| compound | system | theory | remark | lattice constant a [Å] | lattice constant b [Å] | lattice constant c [Å] | volume per formula unit [Å³] | mean bond angle at the anions that join octahedra [degrees] | largest deviation of a cell angle from 90° [degrees] |
|---|---|---|---|---|---|---|---|---|---|
| SrTiO3 crystallized in a perovskite lattice | (110) film at -2% biaxial strain, space group Imma, pseudocubic axes a ≤ b | LDA | not checked against measurements | 3.846 | 3.847 | 3.777 | 55.84 | 168.0 | 2.1 |